Computed values

Task: estimate the r2SCAN-D4//ωB97X-D3(BJ) result for the gas-phase electron-impact dissociative ionization FeBr(CO)3 + e⁻ → Br⁺ + Fe(CO)3 + 2e⁻ (remark: not checked against measurements; a ground state's spin is unsure).
Answer: 0 K thermochemical limit for the reaction 14.80 eV

Task: estimate the CCSD(T)//ωB97X-D3(BJ) result for the gas-phase ion-pair formation e⁻ + GaH(OiPr) → GaH⁻ + OiPr⁺ (rearranged) + e⁻ (remark: not checked against measurements).
Answer: 0 K thermochemical limit for the reaction 7.99 eV

Task: estimate the PBE0-D3(BJ)//ωB97X-D3(BJ) result for O-atom loss on electron ionization of gaseous LaOBr (products: LaBr⁺ + O + 2 e⁻) (remark: not checked against measurements).
Answer: 0 K thermochemical limit for the reaction 13.17 eV

Task: estimate the r2SCAN-D4//ωB97X-D3(BJ) result for the gas-phase dissociative electron attachment e⁻ + Ni(MeCp)2 → Ni(MeCp)⁻ + MeCp (remark: not checked against measurements; a ground state's spin is unsure).
Answer: 0 K thermochemical limit for the reaction 2.89 eV

Task: estimate the ωB97M-V//ωB97X-D3(BJ) result for the gas-phase dissociative ionization e⁻ + pyridine → C5H4N (SMILES [c]1ccncc1) + H⁺ + 2 e⁻.
Answer: 0 K thermochemical limit for the reaction 18.25 eV

Task: estimate the B2GP-PLYP-D3(BJ)//ωB97X-D3(BJ) result for the gas-phase electron-impact dissociative ionization COS + e⁻ → S⁺ + CO + 2e⁻ (remark: not checked against measurements).
Answer: 0 K thermochemical limit for the reaction 13.48 eV

Task: estimate the CCSD(T)//ωB97X-D3(BJ) result for the gas-phase ion-pair formation e⁻ + HfH3(SH) → HfH2(SH)⁺ + H⁻ + e⁻ (remark: not checked against measurements).
Answer: 0 K thermochemical limit for the reaction 9.77 eV

Task: estimate the B2GP-PLYP-D3(BJ)//ωB97X-D3(BJ) result for the gas-phase dissociative ionization e⁻ + P(NMe2) → P + NMe2⁺ + 2 e⁻ (remark: not checked against measurements; a ground state's spin is unsure; the ion is taken intact, though it has a lower isomer).
Answer: 0 K thermochemical limit for the reaction 11.59 eV

Task: estimate the CCSD(T)//ωB97X-D3(BJ) result for dissociative electron attachment to gas-phase ZrCl(NH2)2 producing ZrCl(NH2)⁻ and NH2 (remark: not checked against measurements).
Answer: 0 K thermochemical limit for the reaction 3.50 eV

Q: What does ωB97M-V//ωB97X-D3(BJ) give for the gas-phase dissociative electron attachment e⁻ + CH2NMe2 → NMe2 + CH2⁻ (parent molecule: dimethylaminomethyl radical) (remark: not checked against measurements)?
A: The 0 K thermochemical limit for the reaction is 3.48 eV.

Task: estimate the CCSD(T)//ωB97X-D3(BJ) result for the gas-phase dissociative ionization e⁻ + MeSH → CH3 + SH⁺ + 2 e⁻ (parent molecule: methanethiol) (remark: not checked against measurements).
Answer: 0 K thermochemical limit for the reaction 13.44 eV

Task: estimate the B2GP-PLYP-D3(BJ)//ωB97X-D3(BJ) result for the gas-phase dissociative electron attachment e⁻ + AlMe3(NH3) → AlMe2(NH3) + CH3⁻ (remark: not checked against measurements).
Answer: 0 K thermochemical limit for the reaction 3.66 eV

Q: What does B2GP-PLYP-D3(BJ)//ωB97X-D3(BJ) give for the EI fragmentation Pb(OH)2 + e⁻ → [OH]⁺ + Pb(OH) + 2e⁻ (gas phase) (remark: not checked against measurements)?
A: The 0 K thermochemical limit for the reaction is 16.33 eV.

Task: estimate the B2GP-PLYP-D3(BJ)//ωB97X-D3(BJ) result for the gas-phase ionizing electron–MoH2F collision yielding F + MoH2⁺ + 2e with the ion in a rearranged structure (remark: not checked against measurements).
Answer: 0 K thermochemical limit for the reaction 12.16 eV

Q: What does B2GP-PLYP-D3(BJ)//ωB97X-D3(BJ) give for the gas-phase ion-pair formation e⁻ + SbMe → Sb⁺ + CH3⁻ + e⁻ (remark: not checked against measurements; an atom's spin-orbit lowering may be too small)?
A: The 0 K thermochemical limit for the reaction is 10.68 eV.

Q: What does B2GP-PLYP-D3(BJ)//ωB97X-D3(BJ) give for the gas-phase dissociative electron attachment e⁻ + Me2CO → CH3CO + CH3⁻ (parent molecule: acetone) (remark: not checked against measurements)?
A: The 0 K thermochemical limit for the reaction is 3.52 eV.

Q: What does r2SCAN-D4//ωB97X-D3(BJ) give for the gas-phase dissociative ionization e⁻ + SiCl(OMe)3 → Si(OMe)3⁺ + Cl + 2 e⁻ (remark: not checked against measurements)?
A: The 0 K thermochemical limit for the reaction is 11.25 eV.

Q: What does PBE0-D3(BJ)//ωB97X-D3(BJ) give for the gas-phase dipolar dissociation e⁻ + CCl → C⁺ + Cl⁻ + e⁻ (remark: not checked against measurements)?
A: The 0 K thermochemical limit for the reaction is 12.30 eV.

Q: What does CCSD(T)//ωB97X-D3(BJ) give for the reaction PtO(OH)(g) + e⁻ → Pt(OH)⁺(g) + O⁻(g) + e⁻ (remark: not checked against measurements; some of this molecule's thresholds have a large triples correction; spin-contaminated)?
A: The 0 K thermochemical limit for the reaction is 12.37 eV.

Task: estimate the ωB97M-V//ωB97X-D3(BJ) result for the gas-phase dissociative ionization e⁻ + Ga(O)H → GaO + H⁺ + 2 e⁻ (remark: not checked against measurements).
Answer: 0 K thermochemical limit for the reaction 16.39 eV

Q: What does PBE0-D3(BJ)//ωB97X-D3(BJ) give for the gas-phase dissociative electron attachment e⁻ + NbO(OMe)3 → NbO(OMe)2⁻ + OCH3 (remark: not checked against measurements)?
A: The 0 K thermochemical limit for the reaction is 3.71 eV.

Q: What does B2GP-PLYP-D3(BJ)//ωB97X-D3(BJ) give for the formation of the Mg(OAc)⁺/OAc⁻ ion pair in electron collisions with free Mg(OAc)2 molecules (remark: not checked against measurements)?
A: The 0 K thermochemical limit for the reaction is 9.13 eV.

Q: What does r2SCAN-D4//ωB97X-D3(BJ) give for the gas-phase dissociative electron attachment e⁻ + GeH3(NH2) → GeH2(NH2)⁻ + H (remark: not checked against measurements)?
A: The 0 K thermochemical limit for the reaction is 1.98 eV.

Task: estimate the ωB97M-V//ωB97X-D3(BJ) result for the gas-phase dissociative electron attachment e⁻ + AlH(nPr) → AlH + nPr⁻ (remark: not checked against measurements).
Answer: 0 K thermochemical limit for the reaction 1.69 eV

Task: estimate the ωB97M-V//ωB97X-D3(BJ) result for the gas-phase dissociative ionization e⁻ + Ir(EtCp)(C2H4)2 → Ir(EtCp)(C2H4) + C2H4⁺ + 2 e⁻ (remark: not checked against measurements).
Answer: 0 K thermochemical limit for the reaction 12.30 eV

Task: estimate the ωB97M-V//ωB97X-D3(BJ) result for the dissociative attachment process e + NiCl(OH) → Cl + Ni(OH)⁻ in the gas phase (remark: not checked against measurements; a ground state's spin is unsure).
Answer: 0 K thermochemical limit for the reaction 3.21 eV

Q: What does B2GP-PLYP-D3(BJ)//ωB97X-D3(BJ) give for gas-phase TaF⁺ production via e⁻ + TaF(OH) → TaF⁺ + OH + 2e⁻ (remark: not checked against measurements; a ground state's spin is unsure)?
A: The 0 K thermochemical limit for the reaction is 13.14 eV.

Task: estimate the PBE0-D3(BJ)//ωB97X-D3(BJ) result for the gas-phase dissociative ionization e⁻ + Ru(EtCp)Me → Ru(EtCp) + CH3⁺ + 2 e⁻ (remark: not checked against measurements).
Answer: 0 K thermochemical limit for the reaction 12.93 eV

Q: What does ωB97M-V//ωB97X-D3(BJ) give for the dissociative attachment process e + ZrFCl2 → Cl + ZrFCl⁻ in the gas phase (remark: not checked against measurements; a ground state's spin is unsure)?
A: The 0 K thermochemical limit for the reaction is 4.01 eV.

Task: estimate the CCSD(T)//ωB97X-D3(BJ) result for the gas-phase dissociative ionization e⁻ + Cu(NH2)2 → Cu(NH2)⁺ + NH2 + 2 e⁻ (remark: not checked against measurements).
Answer: 0 K thermochemical limit for the reaction 10.59 eV

Task: estimate the CCSD(T)//ωB97X-D3(BJ) result for electron-attachment-induced dissociation of gaseous SiS into Si⁻ and a neutral sulfur atom (remark: not checked against measurements).
Answer: 0 K thermochemical limit for the reaction 4.80 eV

Q: What does ωB97M-V//ωB97X-D3(BJ) give for the gas-phase dissociative ionization e⁻ + Se(OH)(OMe) → Se(OH)⁺ + OCH3 + 2 e⁻ (remark: not checked against measurements)?
A: The 0 K thermochemical limit for the reaction is 11.49 eV.